DFT results

Q: What does r²SCAN molecular dynamics give for the recoil ejection of O from the surface of F/SiO$_{2}$(101) (α-cristobalite, F coverage 4.9 nm⁻²) (kick 50° from the outward normal at a random open azimuth to the O atom, which has 2 O-Si bonds to the surface and lies 1.42 Å below the highest atom, 1.63 nm² cell at 0 K, one trajectory after a recoil of 14.05 eV)?
A: The magnetization integrated over the atomic spheres of the O at 6.75 fs is 0.00 μB, the magnetization integrated over the atomic spheres of the O at 14.6 fs is 0.50 μB, the magnetization integrated over the atomic spheres of the O at 27.37 fs is 1.22 μB, the magnetization integrated over the atomic spheres of the O at 48.18 fs is 1.43 μB, the magnetization integrated over the atomic spheres of the O at 79.83 fs is 1.54 μB and the magnetization integrated over the atomic spheres of the O at 109.83 fs is 1.56 μB.